## NbMoNi$_{2}$Al$_{4}$ (space group P$\bar{4}$m2, #115), neutral point defect Vac$_{\mathrm{Al}}$ (next to 4 Al, 4 Nb and 4 Ni), 32-atom cell
r2SCAN meta-GGA results
near-Fermi-level density of states (DOS, window half-width ≈ 0.4 eV): 0.784 states/eV per atom

## VPd$_{6}$Cu$_{5}$ (space group C2/m, #12), point defect Pt$_{\mathrm{Cu}}$ (site 3 of 3), 1 in 15
r²SCAN+SOC results
near-Fermi-level density of states (DOS, window half-width ≈ 0.4 eV): 0.613 states/eV per atom

## Cu2InMnSe4 (space group I-42m), substitutional Zn impurity at the In site, 1 in 4
r2SCAN meta-GGA results
near-Fermi-level density of states (DOS, window half-width ≈ 0.4 eV): 0.413 states/eV per atom
spin polarization ratio near the Fermi energy: 59.07 %
total spin magnetic moment of the cell: 15 μB
largest local spin magnetic moment μ$_{spin}$: 4.215 μB

## Ag$_{3}$Sn (space group I4/mmm, #139)
HSE06 hybrid DFT results
near-Fermi-level density of states (DOS, window half-width ≈ 0.4 eV): 0.240 states/eV per atom

## ordered Sn$_{0.125}$Ge$_{0.875}$ (space group Pm, #6), point defect P$_{\mathrm{Ge}}$ (site 14 of 14), 3.57% P
r2SCAN meta-GGA results
near-Fermi-level density of states (DOS, window half-width ≈ 0.4 eV): 0.134 states/eV per atom

## TiTaCN (space group R3m, #160), neutral point defect Vac$_{\mathrm{C}}$, 28-atom cell
vdW-DF-cx results
near-Fermi-level density of states (DOS, window half-width ≈ 0.4 eV): 0.383 states/eV per atom

## Ti2Ru3Ir3Al4 (space group Imm2), neutral Ru vacancy (site 2 of 3), 24-atom cell
rev-vdW-DF2 results
near-Fermi-level density of states (DOS, window half-width ≈ 0.4 eV): 0.262 states/eV per atom

## Ti$_{5}$Al$_{2}$C$_{3}$ (space group R$\bar{3}$m, #166), point defect Sb$_{\mathrm{Ti}}$ (site 3 of 3), 1 in 20
SOGGA results
near-Fermi-level density of states (DOS, window half-width ≈ 0.4 eV): 0.368 states/eV per atom

## ordered Ge$_{1.5}$Si$_{3.5}$C (space group Cm, #8), neutral point defect Vac$_{\mathrm{Si}}$ (site 4 of 7), 36-atom cell
GFN1-xTB (tight binding) results
near-Fermi-level density of states (DOS, window half-width ≈ 0.4 eV): 0.238 states/eV per atom

## Fe$_{5}$Co$_{2}$Ni (space group Pm, #6)
v2-sregTM results
near-Fermi-level density of states (DOS, window half-width ≈ 0.4 eV): 0.754 states/eV per atom
spin polarization ratio near the Fermi energy: -54.46 %
largest local spin magnetic moment μ$_{spin}$: 2.647 μB

## NbRh (space group Pmma, #51), point defect Pt$_{\mathrm{Rh}}$ (site 2 of 2), 1 in 12
r²SCAN+rVV10 results
near-Fermi-level density of states (DOS, window half-width ≈ 0.4 eV): 0.820 states/eV per atom

## 4Hb-TaSe2 (space group P63/mmc), Y substituting for Ta (site 2 of 2), 1 in 12
BEEF-vdW results
near-Fermi-level density of states (DOS, window half-width ≈ 0.4 eV): 0.536 states/eV per atom

## güggenite (MgCu$_{2}$O$_{3}$), point defect P$_{\mathrm{Mg}}$, 25% P
DFT (PBEsol) results
near-Fermi-level density of states (DOS, window half-width ≈ 0.4 eV): 0.489 states/eV per atom

## ScTa2Fe9 (space group C2/m), Pb substituting for Ta, 1 in 6
DFT (PBEsol) results
near-Fermi-level density of states (DOS, window half-width ≈ 0.4 eV): 1.094 states/eV per atom
spin polarization ratio near the Fermi energy: -6.82 %
total spin magnetic moment of the cell: 39.09 μB
largest local spin magnetic moment μ$_{spin}$: 1.955 μB

## PdNi$_{4}$AlP (space group P4/mmm, #123)
SOGGA results
near-Fermi-level density of states (DOS, window half-width ≈ 0.4 eV): 0.295 states/eV per atom

## ordered Sr$_{4.5}$Ca$_{0.5}$Si$_{3}$ (space group C2/m, #12), point defect Sc$_{\mathrm{Sr}}$ (4-fold site), 1 in 18
HSEsol results
near-Fermi-level density of states (DOS, window half-width ≈ 0.4 eV): 0.180 states/eV per atom